Calculated properties

DyNd2Te6Tl3 [C2/m, #12]
functional: r2SCAN+rVV10
average QTAIM atomic volume of Tl: 32.1 Å³
average QTAIM atomic volume of Nd: 21.5 Å³
average QTAIM atomic volume of Dy: 18.1 Å³
average QTAIM atomic volume of Te: 44.2 Å³

C12H10Br3N3O2 [P-1]
functional: r2SCAN+rVV10
average QTAIM atomic volume of C: 9.2 Å³
average QTAIM atomic volume of H: 4.2 Å³
average QTAIM atomic volume of O: 19.7 Å³
average QTAIM atomic volume of N: 13.2 Å³
average QTAIM atomic volume of Br: 34.7 Å³

Ba7Bi3O2 [I4/mmm, #139]
functional: r2SCAN+rVV10
average QTAIM atomic volume of Ba: 29.5 Å³
average QTAIM atomic volume of Bi: 59.2 Å³
average QTAIM atomic volume of O: 16.6 Å³

CaO8P2Pa [P-1, #2]
functional: r2SCAN
average QTAIM atomic volume of Ca: 11.6 Å³
average QTAIM atomic volume of Pa: 16.3 Å³
average QTAIM atomic volume of P: 2.7 Å³
average QTAIM atomic volume of O: 13.6 Å³

AlAu4Ga3Sr2 [P-4m2, #115]
functional: r2SCAN
average QTAIM atomic volume of Sr: 18.8 Å³
average QTAIM atomic volume of Au: 28.6 Å³
average QTAIM atomic volume of Ga: 16.9 Å³
average QTAIM atomic volume of Al: 10.5 Å³

Ca4N2S [Cmcm, #63]
functional: r2SCAN
average QTAIM atomic volume of Ca: 13.9 Å³
average QTAIM atomic volume of N: 22.3 Å³
average QTAIM atomic volume of S: 32.3 Å³

NiO12Te4 [P1, #1]
functional: r2SCAN+U
average QTAIM atomic volume of Ni: 8.6 Å³
average QTAIM atomic volume of Te: 10.0 Å³
average QTAIM atomic volume of O: 13.4 Å³

CoGa2 [Cmcm]
functional: r2SCAN
average QTAIM atomic volume of Co: 13.0 Å³
average QTAIM atomic volume of Ga: 13.8 Å³

BiCGaSc4 [Cmcm, #63]
functional: r2SCAN
average QTAIM atomic volume of Sc: 12.2 Å³
average QTAIM atomic volume of Ga: 37.7 Å³
average QTAIM atomic volume of C: 16.6 Å³
average QTAIM atomic volume of Bi: 41.6 Å³

BaPaS3 [Pnma, #62]
functional: r2SCAN+rVV10
average QTAIM atomic volume of Ba: 27.6 Å³
average QTAIM atomic volume of Pa: 20.1 Å³
average QTAIM atomic volume of S: 31.9 Å³

Ga3Sc4Sn [Imm2, #44]
functional: r2SCAN
average QTAIM atomic volume of Sc: 12.9 Å³
average QTAIM atomic volume of Ga: 27.6 Å³
average QTAIM atomic volume of Sn: 32.8 Å³

C8H15N5O8 [P-1]
functional: r2SCAN+rVV10
average QTAIM atomic volume of C: 5.5 Å³
average QTAIM atomic volume of H: 3.3 Å³
average QTAIM atomic volume of O: 16.2 Å³
average QTAIM atomic volume of N: 14.6 Å³